- YScAu2Ga2 in #12: r2SCAN electronic density of states near the Fermi level (within about 0.4 eV) 0.402 states/eV per atom
- NbWIrO9 in #156: PBEsol electronic density of states near the Fermi level (within about 0.4 eV) 0.349 states/eV per atom
- Mg2MnHf3Ir6 in #71: vdW-DF electronic density of states near the Fermi level (within about 0.4 eV) 0.320 states/eV per atom, spin polarisation of the electronic states near the Fermi level 0.12 %, largest on-site spin moment 3.831 Bohr magnetons
- V in #229: vdW-DF3-opt2 electronic density of states near the Fermi level (within about 0.4 eV) 1.662 states/eV per atom